Simulation summary

At the HSE06+D3 level, C9H10P2 (P21, No. 4) (remark: doubtful) shows an effective mass of electrons of 4.17 m_0. According to LDA, C10H11NTe (P-1, No. 2) (at 4 GPa) (remark: doubtful) has an effective mass of electrons of 2.53 m_0.